Simulation summary

We ran DFT (r2SCAN) on an In atom (neighbours O at 2.08, 2.10, 2.13, 2.23 and 2.25 Å; nearest metal Ga at 3.21 Å; 2.32 Å from the defect) at an O vacancy (charge +1; the missing O was bonded to 3 In; nearest metals In at 1.8 Å, In at 2.3 Å, In at 2.4 Å, Ga at 2.9 Å and Ga at 3.5 Å) in amorphous InGaZnO4 (cooled at 3 K/ps) (remark: not checked against measurements; a learned potential made the glass; it may ionize in a larger cell; this method's Ga and In couplings were 30 to 70% too small in two measured radicals; the isotropic part lacks core polarization; this form is never the stable one in HSE06) and found that its ¹¹⁵In Fermi contact hyperfine coupling is 312 MHz, its smallest-magnitude eigenvalue of the In-115 hyperfine matrix is 302 MHz, its A_mid(¹¹⁵In) (hyperfine principal value of intermediate magnitude) is 304 MHz and its ¹¹⁵In A-tensor principal value (largest by absolute value) is 331 MHz. We ran r2SCAN+rVV10 on W-doped antipolar o-Hf0.5Zr0.5O2 (Pbca) with 6.25% W and 3.12% compensating vacancies, both as fractions of the cation sites (stress-free, one quasi-random Zr15Hf14W2O64 cell) (remark: not checked against measurements) and found that its relative energy (polar Pca2_1 phase = 0) is -1.5 meV per formula unit. We ran B2GP-PLYP-D3(BJ)//ωB97X-D3(BJ) on the gas-phase dissociative electron attachment e⁻ + TiCl3(OEt) → TiCl3⁻ + OEt (remark: not checked against measurements; a structure keeps a stray imaginary mode) and found that its 0 K thermochemical limit for the reaction is 2.32 eV. When a missing O atom at the (010) 180° domain wall of ferroelectric orthorhombic Hf0.5Zr0.5O2 (space group Pca2₁) (with the tetragonal pattern kept and the polar layers in register, cations ordered in planes that alternate along c, charge +1, defect at (0.25, 0.75, 0.25) of the non-polar parent's cell, 3-fold O site, one defect per 53 Å² of wall) is calculated with r2SCAN on r2SCAN+rVV10 geometries (remark: not checked against measurements; the wall slides freely from some places; the wall is held partway through a step, so it depends on the defects' spacing; uncorrected for its images' field, which can attract the wall), the binding energy of the defect to the domain wall, positive for attraction is 0.119 eV. When Ag at the Σ3 (112)[1-10] symmetric tilt grain boundary in bcc Mo (one solute atom per 0.73 nm²) is calculated with DFT (r2SCAN) (remark: not checked against measurements), the surface binding energy of the solute relative to a substitutional site in bulk Mo, negative for binding, at the most stable site on either fracture surface is -2.24 eV. When the reaction Ru(acac)2(CO)2 → Ru(acac)2(CO)* + CO* (Ru(acac)2(CO)2 = bis(acetylacetonato)dicarbonylruthenium) on bare Ru(0001) (1.57 nm² cell) is calculated with optB88-vdW//r2SCAN+rVV10 (remark: r2SCAN+rVV10 missed its lab check on barriers; the adsorbed molecule has a nearly broken bond), the energy barrier with respect to the adsorbed state is 0.51 eV. When the otherwise clean, siloxane-terminated (0001) surface of α-quartz SiO2 at an adsorbed HCl coverage of 0.7 nm⁻² (1.44 nm² cell) is calculated with r2SCAN+rVV10 (remark: a rebuilt layer, which a real surface needn't reach), the mean net atomic charge (Bader) before modification, surface O that gains 1 added H neighbours is -1.68 e, the ⟨q_Bader⟩ after modification, surface O coordinated by 1 added H is -1.50 e, the mean O–Si back-bond length before modification, for back bonds that stay intact, surface O bonded to 1 of the added H is 1.623 Å and the post-modification average O–Si back-bond distance (unbroken bonds) at surface O sites with 1 added H is 1.600 Å. We ran LAK on r2SCAN geometries on an O atom (bonded to 1 In and 2 Ga; 3.48 Å from the defect) at an O vacancy (charge 0; the missing O was bonded to 1 In and 2 Ga; nearest metals Ga at 1.6 Å, In at 2.2 Å, Ga at 3.1 Å, Ga at 3.7 Å and In at 3.8 Å) in amorphous In-Ga oxide (In:Ga = 1:1) (remark: such values missed their lab check; a learned potential made the glass; the sign means little, as η is near 1) and found that its ¹⁷O quadrupolar coupling constant C_Q is -3.16 MHz. When a Ga atom (bonded to 4 O; 3.99 Å from the defect) at interstitial H (charge -1; as a hydroxyl; nearest metals Zn at 2.4 Å, Ga at 2.4 Å, Ga at 2.9 Å, Ga at 3.1 Å and Ga at 3.6 Å) in amorphous Ga-Zn mixed oxide with a molar Ga-to-Zn ratio of 5:1 is calculated with LAK on r2SCAN geometries (remark: such values missed their lab check; a learned potential made the glass; metals trap two of the electrons, and in HSE06 such forms are almost never as stable as charge +1; includes a lasting rearrangement of the glass), the ⁷¹Ga quadrupole coupling C_Q (eQV_zz/h) is -18.7 MHz. When an O vacancy near the interface of orthorhombic Hf0.5Zr0.5O2(100) on amorphous SiO2 (0.3 Å into the orthorhombic Hf0.5Zr0.5O2 from interface 1, total charge 0, reaction: the O vacancy + H2 → 2 H on its cations) is calculated with r2SCAN+rVV10 + transition-state theory with a kT/h prefactor (remark: one path at one site in one model; the bonds that change differ from those named; not checked against measurements), the log10(k_rev/s⁻¹) with zero-point energy correction at 125 °C is -7.3 and the log10(k_rev/s⁻¹) with zero-point energy correction at 400 °C is 1.2. When the gas-phase protolysis Al(CH3CH(CH3)O)(CH3)2 + HCOOH → Al(HCOO)(CH3)2 + CH3CH(CH3)OH is calculated with PW6B95-D3(BJ)//ωB97X-D3(BJ), the 298 K reaction enthalpy is -68.5 kJ/mol. We ran r2SCAN + T-matrix and Boltzmann transport on a substitutional erbium dopant in elemental silicon (Si) (charge -1, Er relaxed off the site, no free-carrier scattering) (remark: this method missed its lab check on dopants that give free carriers; rough, as an atom is too loosely held to be harmonic) and found that its defect concentration giving ΔκL/κL,0 = −10% at 300 K is 3.6e+17 cm⁻³ and its defect concentration giving ΔκL/κL,0 = −50% at 300 K is 1.6e+19 cm⁻³. When a tungsten dopant on a niobium site in niobium disilicide (NbSi2) in P6_222, No. 180 is calculated with RPBE + defect scattering theory (remark: not checked against measurements), the orientationally averaged specific residual resistivity (dilute limit) is 9.68 μΩ cm per at.%. When the reaction HF(g) → F(surface) + 1/2 H2(g) on initially bare InP(110), after adsorbing 4.1 F per nm² (1.47 nm² cell) is calculated with RPBE//r2SCAN+rVV10 (remark: r2SCAN+rVV10 missed its lab check on metals; a rebuilt layer, which a real surface needn't reach), the mean reaction energy between zero coverage and this coverage is -0.33 eV. We ran ωB97M-V//ωB97X-D3(BJ) on anion dissociation (C2F3Cl⁻ → CF2CCl⁻ + F, gas phase) (parent molecule: chlorotrifluoroethylene) (remark: not checked against measurements) and found that its D(0 K) is 2.83 eV. When a shorted thin-film capacitor of wurtzite-structured Al0.67Sc0.33N(0001) with N-terminated ZrN(111) as top and bottom electrodes (8 cation planes thick, ordered alloy with zigzag chains of the rarer cation, rock-salt ZrN strained to fit the film, abrupt single-domain model, at the interface that the polarization points away from) is calculated with r2SCAN+rVV10 (remark: not checked against measurements; an electrode reconstructed), the number of contacts per unit area between film N and electrode Zr atoms is 7.2 per nm², the shortest contact distance between film N and electrode Zr atoms is 2.10 Å, the average N–Zr contact length (N in the film, Zr in the electrode) is 2.10 Å, the number of contacts per unit area between film Al and electrode Zr atoms is 14.5 per nm², the shortest contact distance between film Al and electrode Zr atoms is 3.32 Å and the average Al–Zr contact length (Al in the film, Zr in the electrode) is 3.35 Å. We ran hybrid DFT (HSE06) on a tantalum interstitial defect in β-trisilicon tetranitride (charge +3, spin 1, about S6 symmetry, nucleus: Ta with 6 N at 2.34 Å, part of the defect and with the most spin) and found that its Voronoi atomic spin population ρ is 1.554 electrons, its s-projected spin magnetization within the atom's PAW sphere is 0.171 electrons, its integrated d spin density inside the atomic PAW sphere is 1.401 electrons and its f-orbital spin population in the atom's PAW sphere is 0.001 electrons. We ran PBE0-D3(BJ)//ωB97X-D3(BJ) on the gas-phase dissociative ionization e⁻ + GeCl(OH)2 → GeCl(OH) + OH⁺ + 2 e⁻ (remark: not checked against measurements) and found that its 0 K thermochemical limit for the reaction is 15.05 eV. When an O atom (bonded to 3 Ga; 2.72 Å from the defect) at an O vacancy (charge 0; the missing O was bonded to 3 Ga; nearest metals Ga at 1.6 Å, Ga at 1.8 Å, Ga at 2.4 Å, Zn at 2.7 Å and Ga at 3.5 Å) in In-Ga-Zn oxide (amorphous, 1:2:1 metal atomic ratio) is calculated with DFT (r2SCAN) (remark: such values missed their lab check; a learned potential made the glass), the ¹⁷O quadrupolar coupling constant C_Q is 5.45 MHz and the EFG asymmetry parameter η is 0.06. We ran r2SCAN+rVV10 on Pt(MeCp)Me3 adsorbed on bare Cu(111) (coverage 1.14 per nm², intact) and found that its adsorbate charge state from Bader charge analysis (net charge, electron gain negative) is 0.04 e and its adsorbate-induced work function change is -0.82 eV. We ran r2SCAN+rVV10 on Rh on Pd's site in free-standing monolayer PdS2 (pentagonal) (remark: such values missed their lab check) and found that its transition level ε(+/0) measured from the VBM is -0.43 eV, its transition level ε(+/0) measured down from the CBM is 1.87 eV, its position of the +1/0 defect transition level relative to E_vac is -6.18 eV, its transition level ε(0/-) measured from the VBM is 1.15 eV, its transition level ε(0/-) measured down from the CBM is 0.29 eV and its position of the 0/-1 defect transition level relative to E_vac is -4.60 eV. We ran DD-PBE0 on HSE06 geometries on an oxygen divacancy (v_O–v_O) in o-hafnium dioxide in Pca2_1, No. 29 (charge -1, spin 1/2, on the O site with 4 Hf at a mean 2.18 Å and the O site with 4 Hf at a mean 2.18 Å, about C1 symmetry, nucleus: Hf with 6 O at 2.06 to 2.22 Å, 3.4 Å from the atom with the most spin) (remark: this charge is never the stable one; the electron may be partly the host's own) and found that its Voronoi atomic spin population ρ is 0.044 electrons. We ran hybrid DFT (HSE06) on a C atom (bonded to 1 H at 1.11 Å and 3 Si at 1.90 to 1.97 Å; bonded to the added H; 3.8 Å into the 4H-SiC from the interface at the Si face (0001) of 4H-SiC) at interstitial H (charge +1; 4.5 Å into the 4H-SiC from the interface at the Si face (0001) of 4H-SiC) in a stack of nitrided SiO2 on the (0001) and (000-1) faces of 4H-SiC (remark: one small model of the interface) and found that its ground-state C partial charge from intrinsic atomic orbitals is -0.97 e. When AlN (wurtzite), Sr content 8.33% and Hf content 8.33% of cation sites (stress-free, one quasi-random Al40Sr4Hf4N48 cell, single domain) is calculated with DFT (r2SCAN) (remark: the same calculation in r2SCAN+rVV10 missed its lab check), the d33 piezoelectric coefficient is 7.0 pm/V, the d31 piezoelectric coefficient is -3.0 pm/V, the d15 piezoelectric coefficient is -3.8 pm/V and the d33,f piezo coefficient of a clamped thin film (c-axis direction) is 4.83 pm/V. We ran ωB97M-V//ωB97X-D3(BJ) on gaseous B(iPr)Cl (name: chloro(isopropyl)boron) (remark: not checked against measurements) and found that its adiabatic EA is 0.77 eV. We ran DFT (r2SCAN) on oxygen-deficient ferroelectric o-phase HfO2 (Pca2_1), uncompensated, O-site vacancy fraction 3.12% ((001) film at 0% biaxial strain, Hf32O62 cell) (remark: not checked against measurements) and found that its lattice parameter a is 5.245 Å, its b-axis lattice parameter is 5.028 Å and its c lattice parameter is 5.042 Å. When H3PO4-promoted Si–N hydrolysis of the silicon nitride model cluster Si(NH2)3-N(SiH3)2 in water (3 further explicit waters, etchant at 1 mol/L, associative path) is calculated with r2SCAN-D4/SMD//B3LYP-D4 (remark: this method missed its lab check), the Gibbs free energy of the reactant complex relative to the separated reactants at 25 °C is -9.1 kJ/mol, the ΔG‡(TS1) vs. separated reactants (Si–O formation, 25 °C) is 8.2 kJ/mol, the G(first intermediate, adduct) − G(separated reactants) at 25 °C is -18.0 kJ/mol, the ΔG(TS2, 2 H transfers) vs. separated reactants at 25 °C is -19.7 kJ/mol, the Gibbs free energy of the second intermediate (adduct) relative to the separated reactants at 25 °C is -68.5 kJ/mol and the relative Gibbs energy of intermediate 3 (adduct, 25 °C, separated reactants = 0) is -52.9 kJ/mol. We ran ωB97X-D3(BJ) on the reactant complex of the gas-phase oxygen transfer Ru(dmbd)(CO)2 + N2O → RuO(dmbd)(CO)2 + N2 (singlet; dmbd: 2,3-dimethylbutadiene) and found that its d(N–O) for the bond broken by the reaction is 1.18 Å, its Mayer bond order of the N–O bond broken in the reaction is 1.85, its Ru–O distance (bond formed in the reaction) is 4.42 Å and its Mayer bond order of the new Ru–O bond made by the reaction is 0.02. When O* on clean GaP(110) (coverage 0.80 per nm²) is calculated with r2SCAN+rVV10 (remark: this method missed its lab check; a bond of the surface opens), the adsorption energy E_ads (negative = exothermic) is -4.74 eV and the adsorption energy E_ads, with ½ E(O2) as the adsorbate reference is -1.90 eV. When CHC-covered Si-terminated tetragonal MoSi2(112) (1.24 nm² cell) is calculated with optB88-vdW//rev-vdW-DF2 (remark: not checked against measurements; the surface itself rearranges), the E_f per adsorbate at 0.8 nm⁻² (average, referenced to CH4(g) and H2(g)) is 2.39 eV, the E_f per adsorbate at 2.4 nm⁻² (average, referenced to CH4(g) and H2(g)) is 2.55 eV, the E_f per adsorbate at 4.8 nm⁻² (average, referenced to CH4(g) and H2(g)) is 2.86 eV, the E_f per adsorbate at 5.6 nm⁻² (average, referenced to CH4(g) and H2(g)) is 2.86 eV, the E_f per adsorbate at 7.3 nm⁻² (average, referenced to CH4(g) and H2(g)) is 2.99 eV and the E_f per adsorbate at 8.1 nm⁻² (average, referenced to CH4(g) and H2(g)) is 3.05 eV. We ran RPBE//rev-vdW-DF2 on C-adatom-covered C49-TiSi2(021) (Si-terminated, axes a < c < b) (1.36 nm² cell) (remark: not checked against measurements) and found that its E_f per adsorbate at 0.7 nm⁻² (average, referenced to CH4(g) and H2(g)) is 1.63 eV, its E_f per adsorbate at 2.2 nm⁻² (average, referenced to CH4(g) and H2(g)) is 1.63 eV, its E_f per adsorbate at 3.7 nm⁻² (average, referenced to CH4(g) and H2(g)) is 1.64 eV, its E_f per adsorbate at 5.9 nm⁻² (average, referenced to CH4(g) and H2(g)) is 2.03 eV and its E_f per adsorbate at 7.4 nm⁻² (average, referenced to CH4(g) and H2(g)) is 2.12 eV. We ran DFT (r2SCAN) on substitutional S on the Si site at the NiSi2(111)/3C-SiC(111) coincidence interface (both sides Si-terminated) (one solute atom per 1.13 nm², matched at 9:13 surface cells, rotated by 13.9°, SiC strained by 2.9% and 2.9%) (remark: this method missed its lab check; an idealized interface, with no sites tried inside the SiC; the conductor would break within itself first; includes a transfer of charge that parted faces wouldn't have) and found that its Rice-Wang embrittlement energy per solute atom, signed negative for embrittlers and positive for cohesion enhancers, solute ending up on the SiC fracture surface is -1.74 eV and its change in work of separation per unit area, solute on the SiC fracture surface is -0.25 J/m2.